First-principles data

optB88-vdW predicts that Ca₄PBiO (I4mm, tetragonal) has an average volume per atom of 24.4 Å^3/atom.

PET-MAD-S 1.6 (machine-learned potential) gives Al3InN4 (Pm-3m) an E_form of -0.87 eV per atom.

PBEsol predicts that gallium aluminum arsenide (GaAl₄As₅) (Imm2, orthorhombic) has an average volume per atom of 22.9 Å^3/atom.

r2SCAN predicts that CrTi₃CN₃ (Cm, monoclinic) (uniaxial strain ε = -2% along [001]) has an average volume per atom of 9.4 Å^3/atom.